* wurtzite GaN (space group P6₃mc), W substituting for Ga (W_{Ga}), charge +2, spin 1/2, about Cs symmetry, nucleus: Ga with 4 N at 1.92 to 2.00 Å, 3.27 Å from the atom with the most spin, mean of 2 alike: r2SCAN on HSE06 geometries ⁶⁹Ga quadrupole coupling constant 23.6 MHz, spin density integrated over the atom's Voronoi cell 0.016 electrons
* C (space group Fd-3m), W on C's site, net spin 1 μB at charge +1 and 2 μB at charge 0: HISS (remark: such values missed their lab check) Franck–Condon shift dFC in charge state +1, from the geometry of charge state 0 0.07 eV, HR factor, q = +1, starting at the q = 0 geometry 0.93, accepting-mode phonon energy ħΩ for charge state +1, along the +1/0 configuration coordinate 73 meV, Franck–Condon shift dFC in charge state 0, from the geometry of charge state +1 0.08 eV, HR factor, q = 0, starting at the q = +1 geometry 1.0, accepting-mode phonon energy ħΩ for charge state 0, along the +1/0 configuration coordinate 81 meV
* wurtzite ZnS with 41.7% Cd on the cation sublattice, stress-free, Zn₂₈Cd₂₀S₄₈ SQS supercell, one configuration: PBEsol (remark: the same calculation in HSE06 missed its lab check) theoretical E_gap (counting any defect levels) 1.57 eV
* zinc-blende ZnS(110) with 1 ML of H₂S (one per surface Zn), one-third dissociated into SH and H, band of the free S-H stretch of hydrogen-bonded SH2 bonded to Zn (one mode per cell) at the reacting site before the step S-H* + HfCl4 → S-HfCl3* + HCl, supercell cross-section 1.2 nm²: r2SCAN+rVV10 (remark: not checked against measurements) IIR per cell (E ⊥ surface) 0.0 km/mol
* (2×2) phase of fcc-site O on Ir(111) at 1/4 ML coverage, C atom (bonded to 3 H and N; one of 8 alike) of intact adsorbed Ti(NMe2)4, surface concentration Γ = 0.98 nm⁻²: r2SCAN ΔSCF on r2SCAN+rVV10 geometries (remark: not checked against measurements; partly dissociated, with a bond stretched by over 18%) core-level C 1s binding-energy shift (relative to C bonded to 3 H and N in gaseous Ti(NMe2)4, a mean over 8 such atoms, after adding the adsorbate-free surface's work function) -0.60 eV, initial-state part of the C 1s shift (relative to C bonded to 3 H and N in gaseous Ti(NMe2)4, a mean over 8 such atoms, after adding the adsorbate-free surface's work function) 1.32 eV, final-state (screening) part of the C 1s shift (relative to C bonded to 3 H and N in gaseous Ti(NMe2)4, a mean over 8 such atoms, after adding the adsorbate-free surface's work function) -1.92 eV
* PbZrO3 (space group Pbam), interstitial Pt: r²SCAN d_min(Pt–O), q = +4 2.05 Å, d_min(Pt–O), q = +3 2.04 Å, d_min(Pt–O), q = +2 2.04 Å, d_min(Pt–O), q = 0 2.05 Å, d_min(Pt–O), q = -2 2.44 Å, d_min(Pt–Pb), q = -4 2.59 Å
* amorphous mixed oxide of indium, gallium and zinc in the atomic proportions 3:1:1, O atom (neighbours In at 2.13 Å (which has 5 O), In at 2.13 Å (6 O), In at 2.14 Å (6 O), In at 2.35 Å (5 O)), undefected host, quenched structure no. 8, broadening width 1 eV, energies corrected to reproduce the experimental peak in ZnO: r2SCAN with a full core hole (remark: such values missed their lab check; a learned potential made the glass) oxygen K-edge photoabsorption onset (defined by σ reaching 0.25 Mb) 531.80 eV, absorption-weighted mean photon energy ⟨E⟩ at the O K edge from 528 to 548 eV 538.18 eV, 1st peak energy in O K-XANES (of 2 peaks) 533.2 eV, hν at the 2nd of 2 O K-edge absorption maxima 538.5 eV
* TaN (space group P6̄m2), (101̄0) cleavage with B replacing N atoms at the fracture plane, WC-type, B at 2.95 atoms/nm² (1 per 4 primitive cells of the plane), neutral cell, cleavage between planes 1.70 Å apart, N outermost on one fracture face and Ta on the other: r²SCAN (remark: r2SCAN probably overstates the clean faces' magnetism; the guest affects this cut only indirectly) traction at a rigid opening displacement of 0.25 Å 41.5 GPa, traction at a rigid opening displacement of 0.45 Å 51.4 GPa, traction at a rigid opening displacement of 0.52 Å 52.0 GPa, traction at a rigid opening displacement of 0.65 Å 50.7 GPa, traction at a rigid opening displacement of 0.9 Å 43.0 GPa, traction at a rigid opening displacement of 1.4 Å 15.5 GPa
* the gas-phase dissociative ionization e⁻ + WOCl4(py) → WOCl4 + pyridine⁺ + 2 e⁻, py: pyridine: r2SCAN-D4//ωB97X-D3(BJ) (remark: not checked against measurements) thermochemical threshold at 0 K 9.79 eV
* hydroxylated α-Al₂O₃(0001) slab carrying 15.3 bridging OH groups per square nanometer of surface, C atom (bonded to H and 3 C; one of 3 alike) of intact adsorbed Al(iBu)3, surface concentration Γ = 0.73 nm⁻²: PBEsol ΔSCF on r2SCAN+rVV10 geometries (remark: not checked against measurements) core-level C 1s binding-energy shift (relative to C bonded to H and 3 C in gaseous Al(iBu)3) -1.67 eV
* P21/c Hf₀.₇₅Zr₀.₂₅O₂ with 3.12% of the cations replaced by Ge, stress-free, Hf₂₃Zr₈GeO₆₄ SQS supercell, one configuration: r2SCAN+rVV10 ECN(O) 3.4, average bond distance of O to its bonded neighbors 2.120 Å
* reaction Ru(Me-amd)2(CO)2* → Ru(Me-amd)(CO)2* + Me-amd* on Al-terminated RuAl(100) precovered with 14.9 Al per nm², 1.61 nm² cell, Me-amd: N,N'-dimethylacetamidinate: RPBE//rev-vdW-DF2 (remark: the surface itself rearranges; the layer is metastable; DFT didn't follow the whole path; the reactant is unbound in this method, so this means little) transition-state energy relative to the adsorbed reactant 1.53 eV
* α-cristobalite SiO2(101) with 4.9 single silanols per nm², reaction O-GeCl3* + H2O → O-GeCl2(OH)* + HCl (co-reactant's ligand exchange; following O-H* + GeCl4 → O-GeCl3* + HCl; the grafted Ge is bonded to one O of the surface), 1.63 nm² cell: transition-state theory on r2SCAN+rVV10 (remark: this method missed its lab check on barriers) lg(k/s⁻¹) for passage over the barrier from the adsorbed state at 300 °C 5.2, lg(k/s⁻¹) for passage over the barrier from the adsorbed state at 400 °C 6.0
* amorphous mixed oxide of indium, gallium and zinc in the atomic proportions 1:1:2, Zn atom (bonded to 4 O; 3.64 Å from the defect) at an O vacancy (charge 0; the missing O was bonded to 1 Ga and 2 Zn; nearest metals Zn at 1.6 Å, Ga at 1.6 Å, Zn at 2.1 Å, Zn at 3.3 Å and Ga at 3.3 Å): LAK on r2SCAN geometries (remark: such values missed their lab check; a learned potential made the glass; includes a lasting rearrangement of the glass) zinc-67 quadrupolar coupling C_Q 46.5 MHz
* the gas-phase dissociative electron attachment e⁻ + Cr(CO)4(PMe3) → Cr(CO)3(PMe3)⁻ + CO: PBE0-D3(BJ)//ωB97X-D3(BJ) (remark: not checked against measurements; a ground state's spin is unsure) thermochemical threshold at 0 K 0.87 eV
* protonolysis reaction Ti(CH₃O)₂Br₂(g) + CH₃OH(g) → Ti(CH₃O)₃Br(g) + HBr(g): r2SCAN-D4//ωB97X-D3(BJ) (remark: the same calculation in ωB97M-V missed its lab check on activation energies; the saddle lies below the separated products) H(TS) − H(separated reactants) at 298 K on the singlet (S = 0) surface -10.2 kJ mol⁻¹